Computed values

According to PET-MAD-S 1.6 (machine-learned potential), Ti$_{2}$Ga$_{3}$N$_{5}$ [Imm2, #44] has a ΔH$_{f}$ of -0.98 eV/atom. At the DFT-HSE06 level, Ti$_{2}$VSn [Ama2, #40] (remark: doubtful: it includes the strain energy of another functional's geometry) shows a ΔH$_{f}$ of -0.21 eV/atom. At the DFT-PBEsol level, CuZnHgBS$_{4}$ [I$\bar{4}$, #82] shows a ΔH$_{f}$ of -0.46 eV/atom. At the DFT-PBEsol level, GaY2Ag [Fm-3m] shows a ΔH$_{f}$ of -0.50 eV/atom. According to PET-OMat-S (machine-learned potential), TiNbSiC [P$\bar{6}$m2, #187] has a ΔH$_{f}$ of -0.71 eV/atom. At the rSCAN level, TiRu$_{3}$ [Pm$\bar{3}$m, #221] shows a ΔH$_{f}$ of -0.21 eV/atom. At the DFT-PBEsol level, YTeH [P6$_{3}$/mmc, #194] shows a ΔH$_{f}$ of -1.20 eV/atom. At the PET-OMat-S (machine-learned potential) level, NbCr2Si [Ama2] shows a ΔH$_{f}$ of -0.22 eV/atom. At the DFT-HSE06 level, Ta$_{2}$NbW$_{3}$C$_{3}$ [P3m1, #156] (remark: doubtful: it includes the strain energy of another functional's geometry) shows a ΔH$_{f}$ of -0.41 eV/atom. According to revTPSS, MnNi$_{5}$ [P$\bar{6}$m2, #187] (remark: doubtful: it includes the strain energy of another functional's geometry) has a ΔH$_{f}$ of 0.08 eV/atom. According to DFT (LDA), AuGaS$_{2}$ [R$\bar{3}$m, #166] has a ΔH$_{f}$ of -0.47 eV/atom. At the r2SCAN+SOC level, Hf$_{2}$Nb$_{2}$Cu [I4/mmm, #139] shows a ΔH$_{f}$ of -0.06 eV/atom. According to DFT-HSE06, HfMoSe2Te2 [P3m1] (remark: doubtful: it includes the strain energy of another functional's geometry) has a ΔH$_{f}$ of -0.67 eV/atom. At the r2SCAN+SOC level, CaZnSi [C2/m] shows a ΔH$_{f}$ of -0.44 eV/atom. At the rVV10 level, MgPdTe [F$\bar{4}$3m, #216] shows a ΔH$_{f}$ of -0.61 eV/atom. According to DFT-HSE06, Ca$_{10}$CuAg [I4/mmm, #139] has a ΔH$_{f}$ of -0.04 eV/atom.